When the reaction Sn-O + HCl → Sn-Cl + H-O of one molecule with one Sn-O bond in SnO2 (amorphous) (mean over 3 typical bonds) is calculated with r2SCAN on r2SCAN+rVV10 geometries (remark: the same calculation in r2SCAN+rVV10 missed its lab check on reaction energies; a learned potential made the glass; the search is unsure in glasses with a metal; many such bonds gave no path; at some sites the attacked bond doesn't fully break; at some sites it includes a lasting rearrangement of the glass), the energy of the product minus that of the free molecule plus the empty glass is 2.61 eV. We ran HISS on an O vacancy with 2 H atoms added near the interface between HfSiO4 and Si(001) (0.4 Å into the amorphous HfSiO4 from interface 1, the upper (001) face of Si against HfSiO4) (remark: one site in one model; one charge is only metastable; its depth differs with its charge; the same calculation in HSE06 missed its lab check) and found that its trap energy E_T − E_V for the +2/+1 transition, referenced to the Si valence band is 1.59 eV. We ran PBEsol on HSE06 geometries on Zr on Al's site next to interstitial H in alpha-Al2O3 in R-3c (charge -2, spin 1, about C3 symmetry, nucleus: O with 4 Al at 1.84 to 2.00 Å, 3.21 Å from the atom with the most spin, mean of 3 alike) (remark: not a gapped ground state in this method) and found that its ¹⁷O isotropic hyperfine coupling constant is -13.1 MHz, its uniaxial hyperfine constant b of the oxygen-17 nucleus (A∥ = a + 2b) is -0.79 MHz, its ¹⁷O quadrupole coupling constant is 2.07 MHz and its integrated spin magnetization in the atom's Voronoi volume is 0.028 electrons. When the O_{C}-N_{C} associate in 4H-SiC (on the hexagonal site of C and the quasi-cubic site of C, net spin 1 μB at charge 0 and 0 μB at charge -1, in a metastable form at charge 0) is calculated with HISS (remark: one charge is never the lowest (negative U); it has rearranged away from the named sites; from an extrapolated curve; such values missed their lab check), the reorganisation energy λ for q = -1, starting at the q = 0 equilibrium geometry is 1.18 eV. We ran DFT-r2SCAN on the S_{Ge}-C_{Ge} associate in diamond-cubic Ge (net spin 1 μB at charge +1 and 0 μB at charge 0) and found that its offset ΔQ of the potential energy curve minima for charge states +1 and 0 is 1.21 amu^½ Å and its maximum atomic displacement between charge states +1 and 0 is 0.05 angstrom. When the F⁻-induced scission of the Zr–O bond of ZrF3-OSi(OH)3 (a model cluster for Zr silicate) in water (3 further explicit waters, etchant at 1 mol/L, a path on which the metal first binds the new group) is calculated with LC-ωPBE-D3(BJ)/SMD//B3LYP-D4 (remark: this method missed its lab check; the change with temperature is unreliable; rough, as its top isn't a saddle; the metal has fewer neighbors than in many solids, so may react far more easily than its film; the metal may hold too few waters; ωB97M-V's barriers on metals are below measured ones; forms with a further bridge, which can be much lower, were left out), the log10 of the Eyring rate constant per bond (s⁻¹) at 80 °C and 1 M etchant is 5.4. We ran DFT-PBEsol on the band of the Hf-O stretch of OH bonded to two Hf (one mode per cell) at the reacting site after the step O-MoF5* + H2O → O-MoF4(OH)* + HF (earlier: MoF6 binds at O-H and loses F as HF) on hydroxylated (-111)-oriented monoclinic HfO2 surface with 2.3 × 10¹⁴ terminal and 2.3 × 10¹⁴ bridging OH per cm² (1.3 nm² cell) (remark: not checked against measurements; other bonds also changed, which the equation doesn't show; the product may have lower forms; less sure, as it couples to atoms that were held; rough, from few k-points) and found that its infrared band strength per cell, summed over the two in-plane axes is 11 km/mol. We ran HSE06-D3(BJ)//r2SCAN+rVV10 with a CCSD(T) cluster correction on the etch step (*O)2SiF2 + HF(g) → (*O)SiF3 + *OH (HF breaking the Si-O back bond, with a neighbouring group of the surface as the proton's relay; once the site has reacted with 1 HF) on amorphous SiO2 with 1.4 × 10¹⁴ free OH groups/cm² (at the Si that starts bonded to F at 1.58, F at 1.58, O at 1.59 and O at 1.60 Å, whose 1.60 Å bond breaks, 1.45 nm² cell) (remark: not checked against measurements; one patch of a glass that a learned potential made; one site of one small amorphous model; other bonds change too; the surface is metastable, as it has a lower form) and found that its relative energy of the product (separated reactants = 0) is 0.05 eV. When an O atom (bonded to 1 Ga and 2 Zn; 2.81 Å from the defect) at an O vacancy holding one H (charge -1; as H on metal; the missing O was bonded to 2 Ga and 1 Zn; nearest metals Ga at 1.9 Å, Zn at 2.1 Å, Ga at 2.6 Å, Zn at 3.0 Å and Zn at 3.1 Å) in amorphous Ga-Zn oxide (Ga:Zn = 1:1) is calculated with DFT-r2SCAN (remark: such values missed their lab check; a learned potential made the glass; metals trap two of the electrons), the C_Q(¹⁷O) is 4.02 MHz and the EFG asymmetry parameter η is 0.45. We ran PBEsol on rescaled r2SCAN geometries on an unsupported (101) film with a thickness of 0.39 nm, made of tetragonal Ta2Si in I4/mcm, tetragonal (6 atomic layers, both faces Ta-terminated and cut 0.34 Å above the next Si layer) and found that its N(E_F) is 0.975 states/(eV atom). When an O atom (bonded to 2 In and 1 Ga; 2.90 Å from the defect) at an O vacancy holding one H (charge +1; as H on metal; the missing O was bonded to 1 In and 2 Ga; nearest metals Ga at 1.6 Å, Ga at 2.8 Å, In at 2.8 Å, In at 2.9 Å and Zn at 3.2 Å) in amorphous In-Ga-Zn oxide (In:Ga:Zn = 1:2:1) is calculated with LAK on r2SCAN geometries (remark: such values missed their lab check; a learned potential made the glass), the C_Q(¹⁷O) is 4.41 MHz. We ran a mean-field microkinetic model on RPBE//rev-vdW-DF2 (worse than guessing on published processes) on thermal ALD Ir on Ir(211) substrates, precursor Ir(CH2CHCHCH2)Cp with O2 as first and H2 as second coreactant (doses: 10 Pa for 2 s then 100 Pa for 10 s then 100 Pa for 10 s, with 5 s purges) (remark: this model missed its lab check; every site acts as a step edge in the model; the precursor already loosens a ligand as it lands; the model has no sink for the precursor's carbon, so any that stays limits growth; self-limited growth) and found that its net GPC (Ir, 200 °C) is 0.93 atoms/nm². We ran r2SCAN+rVV10 on the band of the antisymmetric Al-N stretch of N bonded to two Al and two C (mixed with the skeletal bend at N bonded to two Al and two C; one mode per cell) at the reacting site before the step SiMe3* → SiMe2* + Me* (earlier: SiMe3(NMe2) dissociates at its bond to NMe2) on bare (111)-oriented Al (1.1 nm² cell) (remark: not checked against measurements) and found that its infrared intensity per cell for polarization perpendicular to the surface is 1.0 km/mol. We ran harmonic transition-state theory on optB88-vdW//rev-vdW-DF2 on the reaction N2H4* → 2 NH2* on Ru(10-15) precovered with 2.2 tmm per nm² (1.35 nm² cell, tmm: trimethylenemethane) (remark: the same calculation in rev-vdW-DF2 missed its lab check on clean surfaces' barriers; the layer has a lower arrangement that the search missed; counts from the reactant's rearranged layer; the search may have missed a lower arrangement of the layer; any barrier to entering the layer is left out) and found that its common logarithm of the reaction probability per surface collision from the gas phase at 300 °C, layer blocking not included is 0.0. When an O atom (neighbours Ga at 1.88 Å (which has 4 O), Ga at 1.93 Å (5 O), Ga at 1.95 Å (5 O); 2.73 Å from the defect) at an O vacancy holding two H (charge 0; as two H on metals; the missing O was bonded to 1 In and 2 Ga; nearest metals Ga at 1.6 Å, Ga at 2.1 Å, In at 2.4 Å, Ga at 3.2 Å and Ga at 3.6 Å) in amorphous In-Ga oxide (In:Ga = 1:5) is calculated with HSE06 ΔSCF on r2SCAN geometries (remark: not checked against measurements; a learned potential made the glass), the O 1s chemical shift in binding energy, referenced to the average of all O sites in the defect-free film is -0.71 eV. We ran DFT-PBEsol on ZnO (wurtzite), La content 4.17% of cation sites, compensating cation vacancies 2.08% of cation sites (stress-free, one quasi-random Zn45La2O48 cell, uniform polarization reversal through the layered hexagonal structure) (remark: the same calculation in r2SCAN+rVV10 missed its lab check; real films switch at far lower fields) and found that its intrinsic E_c from the steepest slope of the path (forward) is 19.0 MV/cm and its E_c,int from the path's maximum slope, backward direction is 19.6 MV/cm. When a Pd_{i} center in rhombohedral Bi3SbTe6 in R-3m, rhombohedral (an ordered alloy, with the pure elements as reservoirs) is calculated with rev-vdW-DF2 with HSE06 band edges (remark: a lower state may be missing; not checked against measurements), the defect formation energy at mid-gap is 0.16 eV and the favoured charge state with the Fermi energy at the middle of the band gap is 0.00 e. When the Sn_{Ga}-Ca_{Ga} associate in β-Ga2O3 (charge +1, spin 1/2, on the Ga site with 6 O at a mean 2.00 Å and the Ga site with 6 O at a mean 2.00 Å, about C1 symmetry, nucleus: O with 3 Ga at 1.84 to 1.97 Å, 2.78 Å from the atom with the most spin) is calculated with DFT-HSE06, the N_p↑ − N_p↓ in the atom's PAW sphere is 0.061 electrons. When the recoil ejection of SiCl from the surface of β-Si3N4(0001) with 6.0 Cl and 6.0 NH per nm² (kick along the outward normal to the group SiCl as a whole, which has 3 Si-N bonds to the surface and whose Si lies 1.80 Å below the highest atom, 1.50 nm² cell at 0 K) is calculated with DFT-r2SCAN, the mean Si-N bond length between it and the substrate before the kick is 1.71 angstrom, the Si–Cl distance inside the group before the recoil kick is 2.07 angstrom, the initial net Bader charge of the group is 2.28 e, the Bader partial charge on the recoil silicon atom before it is kicked is 3.04 e and the average QTAIM charge of the N atoms directly bonded to it before the impulse is -2.21 e. We ran RPBE//rev-vdW-DF2 on the reaction ZrCpCl3* → Zr(cyclo[CCHCHCHCH])Cl3* + H* on Al-terminated D023-ZrAl3(110) (remark: this method puts whole depositions too far uphill) and found that its ΔE_rxn (species adsorbed separately) is -0.05 eV. We ran r2SCAN with HSE06 band edges on a Mn_{i} center in cubic Zn4SeS3 in P-43m, cubic (an ordered alloy, in the growth that favours it most, with chemical potentials relative to the elements of -0.45 eV for Mn) (remark: a lower state may be missing; not checked against measurements) and found that its formation energy (charge +2, Fermi level at VBM) is -1.29 eV, its formation energy (charge +1, Fermi level at VBM) is 0.67 eV, its formation energy (charge 0, Fermi level at VBM) is 3.51 eV, its formation energy (charge -1, Fermi level at VBM) is 6.48 eV and its defect formation energy at mid-gap is 1.74 eV. When an N vacancy (charge 0; spin moment 1 μB; 4.2 Å into the amorphous Si3N4 from the interface; nearest its centre are Si at 1.3 Å, Si at 1.7 Å and N at 2.4 Å) in a stack of Si3N4/Si(111) interface is calculated with PBEsol on HSE06 geometries (remark: atoms' shifts narrowly missed their lab check; one small model of the interface; atoms move off their sites), the defect-induced initial-state N 1s CLS of a single atom at 2.9 Å from the centre of the defect is -0.18 eV, the initial-state ΔBE(Si 2p) due to the defect (single atom, lower ΔBE of 2 site types 3.1 Å from defect center) is -0.49 eV, the defect-induced Si 2p XPS binding energy shift in the initial-state approximation for the one atom of the higher-valued of 2 types located 3.1 Å from the center of the defect is -0.10 eV, the initial-state ΔBE(N 1s) due to the defect (single atom, lower ΔBE of 2 site types 3.2 Å from defect center) is -1.98 eV, the defect-induced N 1s XPS binding energy shift in the initial-state approximation for the one atom of the higher-valued of 2 types located 3.2 Å from the center of the defect is -0.19 eV and the defect-induced initial-state N 1s CLS of a single atom at 3.3 Å from the centre of the defect is -0.06 eV. We ran DFT-r2SCAN on a Nb_{Ge} center in tetragonal GeO2 (in its lowest form at each charge) (remark: not checked against measurements) and found that its relaxation volume of the defect with charge +1, electron chemical potential at the VBM is 7.5 Å3, its defect relaxation volume in charge state +1 at E_F = E_CBM is 15.7 Å3, its formation energy shift per percent of tensile biaxial (001) strain, q = +1, at E_F = E_V is -121 meV/% and its ∂E_form/∂ε for [100] uniaxial loading with free lateral relaxation, tensile strain positive, charge +1, Fermi energy at the VBM is -32 meV/%. We ran DFT-HSE06 on a Pt_{Zr} center in monoclinic ZrO2 (charge -3, spin 1/2, about C1 symmetry, nucleus: Zr with 7 O at 2.08 to 2.31 Å and 1 Pt at 2.79 Å, 2.79 Å from the atom with the most spin) (remark: not checked against measurements; this charge is never the stable one) and found that its C_Q(⁹¹Zr) is 18.0 MHz and its EFG asymmetry parameter η is 0.68. When the Vac_{In}-Zr_{In} associate in c-In2O3 (charge -1, spin 1/2, on the In site with 6 O at a mean 2.18 Å and the In site with 6 O at a mean 2.19 Å, about C1 symmetry, nucleus: In with 6 O at 2.10 to 2.27 Å, 2.22 Å from the atom with the most spin) is calculated with DD-PBE0 on HSE06 geometries (remark: this charge is never the stable one), the integrated spin magnetization in the atom's Voronoi volume is -0.006 electrons. When an In atom (neighbours O at 2.04, 2.15, 2.25, 2.25 and 2.44 Å; H at 1.77 Å; nearest metal Ga at 3.29 Å; 1.77 Å from the defect) at interstitial H (charge -1; as H on metal; nearest metals In at 1.8 Å, Ga at 2.5 Å, Ga at 2.8 Å, Ga at 2.9 Å and Ga at 3.0 Å) in amorphous indium gallium oxide with an atomic In:Ga ratio of 2:1 is calculated with HSE06 ΔSCF on r2SCAN geometries (remark: not checked against measurements; a learned potential made the glass; usually not the lowest form at this charge; includes a lasting rearrangement of the glass; without the cell's charged background, about 0.2 eV higher per unit of positive charge), the In 3d chemical shift in binding energy, referenced to the average of all In sites in the defect-free film is -0.20 eV. We ran a mean-field microkinetic model on rev-vdW-DF2 (worse than guessing on published processes) on thermal ALD of ScSi on Sc/Si-terminated ScSi(010) (axes c < a < b) from ScCp3, then SiCl4, then H2 (doses: 10 Pa for 2 s then 100 Pa for 10 s then 100 Pa for 10 s, with 5 s purges) (remark: this model missed its lab check; the model has no silicide that is richer in Si; the precursor already loosens a ligand as it lands; the model has no sink for the precursor's carbon, so any that stays limits growth; some by-products' volatility is assumed; saturation is unsure, as dense layers rebuild the surface; no growth of ScSi, with solid ScCl3 favoured; that may be false, as this functional puts deposition too far uphill) and found that its net GPC (Sc, 100 °C) is 0.00 atoms/nm² and its net GPC (Sc, 200 °C) is 0.00 atoms/nm². We ran r2SCAN on HSE06 geometries on a Fe_{Al} center in 2H-AlN (charge +1, spin 2, about C3v symmetry, nucleus: Fe with 4 N at 1.89 to 1.91 Å, part of the defect and with the most spin) (remark: transition-metal guests' couplings missed their lab check; the orbital term is left out, and may be large) and found that its isotropic hyperfine constant a of iron-57 is -9.81 MHz and its anisotropic ⁵⁷Fe hyperfine coupling constant b (A∥ = a + 2b) is -3.19 MHz. We ran r2SCAN molecular dynamics on one impact of a neutral 25 eV Ar atom on bare Si(111), with adatoms and rest atoms (2×2) (incident along the normal, on a line that passes 1.28 Å from Si 1.3 Å below the top and 1.35 Å from Si 1.8 Å below the top, slab at 0 K, depths below the host's highest atom, negative above it) (remark: one trajectory, not a mean) and found that its change in potential energy ΔU at t = 1.2 fs is -0.02 eV, its change in potential energy ΔU at t = 7.1 fs is 0.10 eV, its change in potential energy ΔU at t = 13 fs is 0.79 eV, its change in potential energy ΔU at t = 19.2 fs is 3.21 eV, its change in potential energy ΔU at t = 25.9 fs is 8.82 eV and its change in potential energy ΔU at t = 27.4 fs is 9.82 eV. When the N_{O}-Ga_{Hf} associate in HfZrO4 in Pc, monoclinic (polar orthorhombic phase, Hf and Zr in alternate (001) planes, charge +3, spin 1/2, on the O site with 1 Hf and 2 Zr at a mean 2.11 Å, about C1 symmetry, nucleus: O with 1 N at 1.30 Å, 1 Zr at 2.20 Å and 1 Hf at 2.42 Å, 1.3 Å from the atom with the most spin) is calculated with r2SCAN on HSE06 geometries, the ¹⁷O quadrupole coupling constant is -11.3 MHz and the integrated spin magnetization in the atom's Voronoi volume is 0.254 electrons. When the reaction Mo(PhEt)2* → Mo(PhEt)* + PhEt* on Mo(111) (PhEt: ethylbenzene) is calculated with RPBE//rev-vdW-DF2 (remark: this method puts whole depositions too far uphill; an adsorbate's ring lies on the surface, and has nearly left its metal), the ΔE_rxn (species adsorbed separately) is -3.24 eV. When the Fe_{Ga}-Cd_{Ga} associate in wurtzite GaN in P63mc, hexagonal (charge 0, spin 2, about C1 symmetry, nucleus: Ga with 4 N at 1.93 to 1.96 Å, 3.23 Å from the atom with the most spin) is calculated with PBEsol on HSE06 geometries, the ⁶⁹Ga quadrupole coupling constant is 13.9 MHz and the integrated spin magnetization in the atom's Voronoi volume is 0.019 electrons.